Calculated properties

r2SCAN+rVV10//rev-vdW-DF2 run on reaction Ni(dmap)2(g) + 2/3 Si3H8(g) → NiSi2(s) + CH3N(CH3)CH2C(CH3)O(g) + CH3CHCH2(g) + CH3NCH2(g) + 8/3 H2(g) + H2O(g), dmap: 1-dimethylamino-2-propoxide (remark: this method missed its lab check, putting depositions too far uphill) finished: electronic energy change of the reaction, ΔE = 0.39 eV, ΔG_rxn (200 °C, each gas at 1 bar) = -3.74 eV, ΔG_rxn (300 °C, each gas at 1 bar) = -4.51 eV, ΔG_rxn (400 °C, each gas at 1 bar) = -5.28 eV